DFT results

We ran transition-state theory on rev-vdW-DF2//r²SCAN+rVV10 on the reaction F* + MoOCl4 → MoOFCl4* (bound by one of its O in the place of that F) on amorphous Al2O3 with 7.2 F per nm² (1.11 nm² cell, gas at 10 Pa) (remark: this method missed its lab check on sticking probabilities; includes a rearrangement of the surface; one patch of a glass that a learned potential made; the slab has a lower form; with estimated vibrations) and found that its log10 of the rate constant from the adsorbed state in s⁻¹ at 250 °C is 1.4.
We ran PW6B95-D3(BJ) on a saddle from the learned potential OrbMol-v2 on the gas-phase oxidative addition MoCp2 + H2 → MoH2Cp2 (remark: not checked against measurements; DFT didn't confirm this saddle) and found that its singlet TS electronic energy with respect to the isolated reactants is 28.6 kJ mol⁻¹.
We ran scalar-relativistic r²SCAN on a neutral C atom interacting with a neutral Lu atom in vacuum (lowest electronic state found, relative to the separate atoms) (remark: not checked against measurements) and found that its energy relative to the separated atoms at R = 0.2 Å is 6871.4 eV, its energy relative to the separated atoms at R = 0.25 Å is 4164.4 eV, its energy relative to the separated atoms at R = 0.3 Å is 2706.3 eV, its energy relative to the separated atoms at R = 0.35 Å is 1826.6 eV, its energy relative to the separated atoms at R = 0.4 Å is 1261.9 eV and its energy relative to the separated atoms at R = 0.45 Å is 892.6 eV.
When the etch step ClF3(g) → Cl (on 3 Ta) + 3 F (each on 3 Ta) (ClF3 breaking its Cl-F bond) on clean Ta(110) (1.23 nm² cell) is calculated with rev-vdW-DF2//r²SCAN+rVV10 (remark: not checked against measurements), the reaction energy relative to the separated reactants is -14.66 eV.
We ran PBEsol on polar orthorhombic (Pca21) Hf$_{0.5}$Zr$_{0.5}$O$_{2}$ with In on 3.12% of the cation sites and Ta on 3.12% of the cation sites (stress-free, one quasi-random Hf15Zr15InTaO64 cell, uniform polarization reversal with the polar and spacer layers swapping roles) (remark: the same calculation in r2SCAN+rVV10 missed its lab check; another path to the same state is lower; real films switch at far lower fields) and found that its intrinsic coercive field from max. dE/dP along the path, forward switching is 14.7 MV/cm and its intrinsic E$_{c}$ from the steepest slope of the path (backward) is 15.0 MV/cm.
We ran rev-vdW-DF2 on Ir(EtCp) adsorbed on Si-terminated IrSi(011) (axes b < a < c) (remark: this method missed its lab check) and found that its formation energy with Ir(s), CH$_{4}$(g) and H$_{2}$(g) as reference states is 5.65 eV.
We ran transition-state theory on r²SCAN+rVV10 on WCl5 adsorbed on bare Cu(111) (0.88 nm² cell) and found that its Arrhenius activation energy E$_{a}$,des for desorption of the intact molecule, T = 250 °C is 2.72 eV, its log10(A$_{des}$ / s⁻¹) for molecular desorption at 250 °C is 17.6, its log10 of the rate constant for non-dissociative desorption in s⁻¹ at 150 °C is -14.8, its log10 of the rate constant for non-dissociative desorption in s⁻¹ at 250 °C is -8.6, its log10 of the rate constant for non-dissociative desorption in s⁻¹ at 350 °C is -4.4 and its log10 of the rate constant for non-dissociative desorption in s⁻¹ at 450 °C is -1.4.
When C at an interstitial site in B31 NiSi (in the lowest form on its migration path) is calculated with RPBE (remark: a rival form or path lies close; not checked against measurements), the defect relaxation volume is 9.5 Å3.
We ran ωB97M-V//ωB97X-D3(BJ) on the gas-phase dissociative electron attachment e⁻ + GeH3(OSiMe3) → GeH3⁻ + OSiMe3 (remark: not checked against measurements) and found that its minimum energy thermochemically required for the reaction at 0 K is 2.75 eV.
We ran rev-vdW-DF2 on Ru(C2H5)Cp(CO)2 adsorbed on Ru(0001) (remark: this method missed its lab check) and found that its chemisorption or physisorption energy (negative if bound) is -2.81 eV and its formation energy w.r.t. Ru(s) + CH$_{4}$(g) + H$_{2}$O(g) + H$_{2}$(g) is 8.39 eV.
When the reaction O-H* + RuO4 → O-RuO3(OH)* on hydroxylated monoclinic ZrO$_{2}$ (-111) surface with a bridging OH density of 4.5 nm⁻² (1.33 nm² cell, gas at 10 Pa) is calculated with transition-state theory on optB88-vdW//r²SCAN+rVV10 (remark: r2SCAN+rVV10 missed its lab check on sticking probabilities; includes a rearrangement of the surface; other bonds change too; the product can fall back, so it assumes a further step that takes 1 s), the log10 of the net rate per site in s⁻¹ at 150 °C, for this reaction in the absence of competing ones is -1.8, the log10 of the net rate per site in s⁻¹ at 250 °C, for this reaction in the absence of competing ones is -3.5, the log10 of the net rate per site in s⁻¹ at 350 °C, for this reaction in the absence of competing ones is -5.0 and the log10 of the net rate per site in s⁻¹ at 450 °C, for this reaction in the absence of competing ones is -6.1.
We ran r²SCAN-D4/SMD//B3LYP-D4 on the aqueous reaction between HF and Si(CH$_{2}$SiH$_{3}$)$_{2}$(OH)-CH$_{2}$SiH$_{3}$ (a cluster analogue of SiC or SiCO) that breaks the Si–C linkage (3 further explicit waters, etchant at 1 mol/L, dissociative path) (remark: this method missed its lab check) and found that its ΔG of the reactant complex vs. separated reactants (25 °C) is 15.8 kJ mol⁻¹, its free energy of TS1 (H transfer) relative to isolated reactants at 25 °C is 134.6 kJ mol⁻¹, its free energy at 25 °C of the 1st intermediate, before bond scission, taking the separated reactants as zero is 130.7 kJ mol⁻¹, its second-intermediate free energy ΔG measured from the separate reactants at 25 °C (bond ruptured, nothing bound in its place) is 107.0 kJ mol⁻¹ and its ΔG of the product complex vs. separated reactants (25 °C) is -89.1 kJ mol⁻¹.
When the gas-phase reaction Co(vtms)(CO)2(NO) → Co(CO)2(NO) + SiMe3(vinyl) (vtms: vinyltrimethylsilane) is calculated with a collision-limit estimate on ωB97M(2)//PBE0-D3(BJ) (remark: not checked against measurements; the functionals disagree widely; far from the other functionals), the common logarithm of an upper bound on the high-pressure-limit rate constant in s⁻¹ at 200 °C is -3.4, the common logarithm of an upper bound on the high-pressure-limit rate constant in s⁻¹ at 300 °C is 0.8 and the common logarithm of an upper bound on the high-pressure-limit rate constant in s⁻¹ at 400 °C is 3.7.
When a perovskite (BaTiO$_{3}$)_8 cell with 1 O missing and Ca occupying 1 of the Ti positions (lowest arrangement found, stress-free, space group P1, pseudocubic axes a ≤ b ≤ c) is calculated with r²SCAN+rVV10 (remark: this method missed its lab check; a lower form of the perovskite cell exists; functionals give different space groups; the cell is polar, so this may be a frozen ferroelectric's response), the soft-mode frequency ω$_{s}$ in the a direction is 52 cm-1, the soft phonon frequency for polarization along b is 152 cm-1, the c-axis soft-mode frequency is 164 cm-1, the soft-mode fraction of the ionic dielectric constant along a is 0.35, the relative weight of the soft mode in the phonon part of the permittivity (E ∥ b) is 0.13 and the soft-mode dielectric strength normalised to the sum over all polar phonons (E ∥ c) is 0.16.
We ran r²SCAN+rVV10 on Sc-substituted GaN in the zinc blende structure, with a Sc cation site fraction of 41.7% (stress-free, one quasi-random Ga28Sc20N48 cell) and found that its unit-cell edge length a is 4.646 Å.
We ran LAK ΔSCF on r²SCAN geometries on the O atom (of those within 4 Å) whose 1s level changes most at an O vacancy (charge 0) in amorphous 1:3:2 indium-gallium-zinc oxide (remark: not checked against measurements; a learned potential made the glass) and found that its O 1s XPS binding-energy shift from the element's mean in the defect-free film (18-site average) is 0.21 eV, its O 1s core-level binding energy shift relative to the O average in the defect-free film (minimum over 18 sites) is -0.61 eV, its O 1s chemical shift with respect to the average O 1s binding energy in the defect-free film, highest of 18 sites is 0.91 eV, its O 1s XPS BE shift variability between sites (1 SD, n = 18) is 0.46 eV, its O 1s core-level shift (CLS) from the mean O 1s binding energy of the defect-free film, averaged over the 4 sites with 2 Ga and 1 Zn nearest neighbours is 0.23 eV and its O 1s core-level shift (CLS) from the mean O 1s binding energy of the defect-free film, averaged over the 3 sites with 1 Ga and 3 Zn nearest neighbours is -0.30 eV.